{"compound": "As on Ga's site near the interface of HfO2 on GaAs(110)", "system": "1.1 Å into the GaAs from interface 2, the lower (110) face of GaAs against HfO2, at a site bonded to 3 As + 1 O", "method": "HSE06 hybrid DFT", "remark": "one site in one model; shallow levels aren't counted; includes a wider rearrangement of the stack; the defect moves or rebonds away from this site", "stable charge state at the VBM of GaAs [e]": 2, "stable defect charge state at EF = EC of GaAs [e]": -2}
{"compound": "the aqueous cleavage of the In-O bond of In(OH)2(H2O)-OIn(OH)2(H2O) (a cluster model of In2O3) by H3PO4", "system": "3 further explicit waters, etchant at 1 mol/L, a path on which the metal first binds the new group", "method": "ωB97M-V/C-PCM//B3LYP-D4", "remark": "this method missed its lab check; the change with temperature is unreliable; the metal has fewer neighbors than in many solids, so may react far more easily than its film; the metal may hold too few waters; ωB97M-V's barriers on metals are below measured ones; forms with a further bridge, which can be much lower, were left out", "log10 of the per-bond transition state theory rate in s⁻¹ at 80 °C in 1 M etchant": 6.8, "log10 of the per-bond transition state theory rate in s⁻¹ at 160 °C in 1 M etchant": 8.0}